{"compound": "W(110) (bare) against a-Si3N4 terminated by NH2 at 4.3 per nm² and NH at 4.3 per nm²", "system": "initial uptake of tetrakis(dimethylamido)hafnium after the inhibitor butyl(dimethylamino)dimethylsilane (100 Pa; a full layer wherever it stays), precursor at 10 Pa", "method": "transition-state theory on rev-vdW-DF2//r2SCAN+rVV10 (no better than guessing on published processes)", "remark": "this method missed its lab check on sticking probabilities; first steps on ideal surfaces, not a film's selectivity; one patch of a glass that a learned potential made; the slab has a lower form; this approach missed its lab check on selectivity; uptake on W(110) may be too high", "decadic logarithm of the uptake rate ratio r(W(110))/r(Si3N4) at 150 °C": -15.5, "decadic logarithm of the uptake rate ratio r(W(110))/r(Si3N4) at 250 °C": -12.6, "decadic logarithm of the uptake rate ratio r(W(110))/r(Si3N4) at 350 °C": -10.5}